First-principles data

isolated neutral Os–Tl atom pair, energetically lowest electronic state obtained
functional: scalar-relativistic r2SCAN
energy of the highest occupied orbital at an internuclear distance of 1.6 Å: -4.72 eV
energy of the highest occupied orbital at an internuclear distance of 1.8 Å: -4.62 eV
energy of the highest occupied orbital at an internuclear distance of 2 Å: -4.00 eV
energy of the highest occupied orbital at an internuclear distance of 2.2 Å: -4.60 eV
energy of the highest occupied orbital at an internuclear distance of 2.4 Å: -4.68 eV